Q: What does r²SCAN give for intermetallic LaHfPd$_2$ (space group R$\bar{3}$m, no. 166)?
A: The plasma frequency ω$_p$ is 3.87 eV, the rms Fermi velocity ⟨v_F²⟩^(1/2) is 4.18 ×10⁵ m/s, the resistivity–mean free path product (ρλ) is 14.5 ×10⁻¹⁶ Ω m², the minimum plasma frequency is 2.89 eV, the maximum Drude plasma frequency is 4.28 eV and the ρλ product along the best axis is 12.2 ×10⁻¹⁶ Ω m².